DFT results

When the reaction MoO2Cl2 → MoO2Cl* + Cl* (dissociative adsorption) on bare GaAs(110) (1.35 nm² cell) is calculated with r2SCAN+rVV10, the TS distance between the Mo and As atoms that become bonded is 2.53 Å, the TS distance between the Cl and Ga atoms that become bonded is 2.38 Å, the R(Mo-Cl) in the transition-state geometry, bond broken is 2.98 Å and the lower bound on the size of the imaginary frequency along the reaction coordinate at the TS is 68 cm⁻¹.